DFT results

r2SCAN+D3(BJ) gives a sheet of AsSe2 (C2) (2 layers) (remark: doubtful) an EA of 3.7 eV.

LDA gives Sn substituting for Ge (4-fold site) in GeS (Amm2) (1 in 12) (remark: doubtful: it includes the strain energy of another functional's geometry) a substitutional energy of -0.3 eV.

HSE06 predicts that the (010) face of ordered Mg0.2Cd0.8Se0.4Te0.6 (Cm) (4.5 Å film) has a calculated lowest direct band-gap energy E_dir of 2.927 eV.

PBEsol gives a (11-20) film of MgIr2Zn6 (about 7 Å thick ({10-10} on the underlying hexagonal axes), with Ag for the outermost Zn) a work function Φ of 4.2 eV.

r2SCAN gives the (010) face of V2TiC (Cmcm) (8.6 Å film) a mean nearest-neighbour (NN) spacing of 2.223 Å, a distance between the top and bottom atomic planes of the slab of 7.661 Å and a smallest interatomic separation of 2.171 Å.

LDA gives SnCuZr (P63mc) a density of electronic states g(E) within roughly 0.4 eV on either side of the Fermi level of 0.432 states/eV per atom.

HSE06 predicts that Ta substituting for Ti in TiPtCu4 (F-43m) (1 in 4) has a density of electronic states g(E) within roughly 0.4 eV on either side of the Fermi level of 0.302 states/eV per atom.

BLYP+D3 predicts that Hg4Cd2Se5S (P1) (remark: doubtful: it includes the strain energy of another functional's geometry) has an excess enthalpy over a mechanical mixture of Cc CdHg2Se3 and Cc CdHg2S3 of 1.623 meV/atom.

r2SCAN predicts that Ni at the Cu position in spinel GeCu2O4 (I41/amd) (1 in 8) (remark: not the ground state) has a net spin magnetisation per cell of 9 μB and a largest local magnetic moment (spin contribution) of 1.679 μB.

PET-OMat-S (machine-learned potential) gives the (10-10) face of CuRh3Ti2 (P-3m1) (11.1 Å film) an E_surf of 2.1 J/m^2.

HSE06 predicts that the (101) surface of ZrGeO4 (I41/a) (13.3 Å film) has a mean nearest-neighbour (NN) spacing of 1.816 Å, a distance between the top and bottom atomic planes of the slab of 12.68 Å and a smallest interatomic separation of 1.715 Å.

WC gives a (0001) film of Ta2Nb5 (about 13 Å thick ({111} on the underlying cubic axes)) a density of electronic states g(E) within roughly 0.2 eV on either side of the Fermi level of 1.209 states/eV per atom.

HSE06 gives B at the Zn position in wurtzite ZnSe (1 in 18) (remark: doubtful: it includes the strain energy of another functional's geometry) a substitutional energy of 4.3 eV.

PBEsol predicts that CsRbAu2 (Amm2) has an incompressibility of 16 GPa.

MACE-MPA-0 (machine-learned potential) predicts that the neutral Se self-interstitial in ZrPbK2Se4 (P2/m) (32-atom cell, from the pure elements) has a ΔE_f of 1.0 eV.

r2SCAN gives In3CuPt2La3 (P-62m) a cell parameter a of 7.738 Å, a lattice constant c of 4.128 Å, a theoretical density of 9.422 g/cc, a mean nearest-neighbour (NN) spacing of 2.935 Å and a smallest interatomic separation of 2.768 Å.

r2SCAN predicts that S substituting for Se (site 2 of 2) in Sc4BiAsSe2 (P2/m) (1 in 8) has a cell parameter a of 6.827 Å, a lattice parameter b of 3.934 Å, a lattice constant c of 6.905 Å, an average of the 6 shortest interatomic distances from the doping site of 2.606 Å and a ΔV/V (per-atom volumes) of -0.962 %.

PBEsol predicts that WTa2ZrC4 (C2/m) has a ΔH_f of -0.6 eV per atom.

PBEsol predicts that Ca at the Ba position in Ba2Se3 (Cmc21) (1 in 12) has a substitutional energy of 0.5 eV.

r2SCAN predicts that the (100) face of AlCo3Ti2 (Cmmm) (6.2 Å film) (remark: doubtful) has a work function Φ of 4.5 eV.

HSE06 predicts that the (110) face of GaCuNiRh (F-43m) (6.1 Å film) has a work function Φ of 4.9 eV.

r2SCAN+rVV10 gives a sheet of Co2NbTe3 (P21/m) (2 layers) a cleavage energy E_cl of 0.4 J/m^2.

LDA predicts that Hf3Pb (P63/mmc) has a volume of 21 Å^3/atom.

r2SCAN gives AlNi4Fe3 (I4/mmm) a calculated electronic band gap of 0.0 eV.

PBEsol gives Ti2CSb (P63/mmc) an elastic constant C33 of 254.2 GPa, an elastic constant C44 of 103.5 GPa, a Poisson's ratio (Hill) of 0.318, a longitudinal wave velocity of the polycrystalline aggregate of 5.995 km/s, a transverse elastic wave velocity in the polycrystal of 3.099 km/s and a Θ_D (elastic) of 423.2 K.

PBEsol predicts that a neutral vanadium-on-Sn antisite defect (10-fold site) in Sn4V6Zr (C2/m) (33-atom cell, from the pure elements) (remark: doubtful: it relaxed to a cell whose proportions differ from the given one's by over 8%) has a ΔE_f of 1.6 eV.

PET-OMat-S (machine-learned potential) predicts that a neutral vacancy on the In sublattice (site 1 of 2) in ordered Cs0.5K0.5InI2 (P2/m) (32-atom cell, from the pure elements) has a ΔE_f of 0.4 eV.

r2SCAN gives P at the B position in RuB2 (Pmmn) (1 in 16) a density of electronic states g(E) within roughly 0.4 eV on either side of the Fermi level of 0.263 states/eV per atom.

r2SCAN gives As at the Si position in IrSrSi (P213) (1 in 8) a substitutional energy of -0.4 eV.

TM predicts that the (10-10) face of RhKTe2 (P-3m1) (7.1 Å film) has a calculated electronic band gap of 0.0 eV.

LDA predicts that α-MoB2 (P6/mmm) has a density of electronic states g(E) within roughly 0.4 eV on either side of the Fermi level of 0.491 states/eV per atom.

HSE06 predicts that Zn2C2P3N (Cc) has a volume of 21 Å^3/atom.